First-principles data

At the SevenNet-0+D3(BJ) (machine-learned potential) level, Cs₂LaReN₄ in I4̄ shows a C11 of 73.29 GPa, a C12 of 21.28 GPa, a C13 of 30.69 GPa, a C33 of 28.32 GPa, a C44 of 0.17 GPa and a max. Γ phonon freq. (computed cell) of 906.5 cm^-1.
At the EAM (force field) level, TaMoCu₃Ni₃ in P6̄m2 (1 + 1 superlattice) shows a C11 of 59.90 GPa, a C12 of 326.1 GPa, a C13 of 81.48 GPa, a C33 of 300.3 GPa, a C44 of 30.32 GPa and a max. Γ phonon freq. (computed cell) of 280.3 cm^-1.
According to PET-OMat-S (machine-learned potential), PuSn2 in P6/mmm has a C11 of 60.37 GPa, a C12 of 63.21 GPa, a C13 of 35.62 GPa, a C33 of 47.63 GPa, a C44 of 18.74 GPa and a max. Γ phonon freq. (computed cell) of 113.8 cm^-1.
At the PET-MAD-S 1.6 (machine-learned potential) level, BaScN₃ in Pm3̄m shows a C11 of 232.8 GPa, a C12 of 35.07 GPa, a C44 of -8.74 GPa and a max. Γ phonon freq. (computed cell) of 546.1 cm^-1.
At the r²SCAN level, MgZrCo₄ in F4̄3m (remark: doubtful) shows a C11 of 114.6 GPa, a C12 of 152.6 GPa, a C44 of 20.69 GPa and an orbital contribution to the magnetic moment of the most magnetic element of 0.084 Bohr magnetons.
At the PET-OMat-S (machine-learned potential) level, ZnPbBi₂ in P4/mmm shows a C11 of 48.60 GPa, a C12 of 55.27 GPa, a C13 of 33.01 GPa, a C33 of 75.43 GPa, a C44 of 2.03 GPa and a max. Γ phonon freq. (computed cell) of 90.31 cm^-1.
At the PET-OMAD-S (machine-learned potential) level, Ba₂CuZn₄Ge₃ in P4̄m2 shows a C11 of 101.1 GPa, a C12 of 24.93 GPa, a C13 of 47.14 GPa, a C33 of 87.54 GPa, a C44 of -85.34 GPa and a max. Γ phonon freq. (computed cell) of 194.1 cm^-1.
According to PET-MAD-S 1.6 (machine-learned potential), MoSe2F in R-3m has a C11 of 135.5 GPa, a C12 of 23.35 GPa, a C13 of 72.42 GPa, a C33 of 264.7 GPa, a C44 of -17.36 GPa and a max. Γ phonon freq. (computed cell) of 301.1 cm^-1.
According to GGA-PBEsol, FeIr₄ZnGa₂ in P4/mmm has a C11 of 400.1 GPa, a C12 of 154.9 GPa, a C13 of 201.8 GPa, a C33 of 354.4 GPa, a C44 of 125.6 GPa and a polycrystalline Poisson's ratio ν (Hill average) of 0.323.
At the GFN1-xTB (tight binding) level, rock-salt InAs in Fm-3m shows a C11 of 296.5 GPa, a C12 of -8.13 GPa and a C44 of -6.22 GPa.
At the PET-OMat-S (machine-learned potential) level, NaCuClI in P3m1 shows a C11 of 37.94 GPa, a C12 of 23.78 GPa, a C13 of 16.42 GPa, a C33 of 27.62 GPa, a C44 of 0.03 GPa and a max. Γ phonon freq. (computed cell) of 222.8 cm^-1.
According to GGA-PBEsol, SnO₂ in P4₂/nmc (remark: doubtful: the cell is unstable against strain in DFT) has a C11 of 274.0 GPa, a C12 of 249.6 GPa, a C13 of 75.91 GPa, a C33 of 211.3 GPa and a C44 of -16.21 GPa.
According to SevenNet-0 (machine-learned potential), Hf₂Zr₂CuZnGa₂ in R3̄m (2 + 2 superlattice) has a C11 of 140.6 GPa, a C12 of 105.8 GPa, a C13 of 96.16 GPa, a C33 of 155.3 GPa, a C44 of 7.81 GPa and a max. Γ phonon freq. (computed cell) of 154.0 cm^-1.
According to PET-OMAD-S (machine-learned potential), Au₂Ga in I4/mmm (remark: doubtful: it relaxed to a cell whose proportions differ from the given one's by over 8%) has a C11 of 108.6 GPa, a C12 of 102.7 GPa, a C13 of 126.4 GPa, a C33 of 208.6 GPa, a C44 of -8.62 GPa and a max. Γ phonon freq. (computed cell) of 150.1 cm^-1.
According to PET-MAD-S 1.6 (machine-learned potential), YCu₃As₂ in P3̄m1 has a C11 of 182.6 GPa, a C12 of 85.92 GPa, a C13 of 52.80 GPa, a C33 of 149.5 GPa, a C44 of 15.73 GPa and a max. Γ phonon freq. (computed cell) of 201.3 cm^-1.